Calculated properties

Q: What does rev-vdW-DF2 give for Ti substituting for Co at the Si-terminated CoSi₂(111)/bilayer graphene coincidence interface (a single solute atom per 1.10 nm², 3:7 in-plane cell ratio, misoriented by 10.9°, graphene strained 0.1%/0.1%) (remark: not checked against measurements; an idealized interface, with no sites tried inside the graphene; a lower, rearranged form isn't counted)?
A: The segregation energy from its most stable form, off the lattice sites beside an empty Co site, in bulk CoSi2 (negative if bound) (most stable site) is -0.09 eV.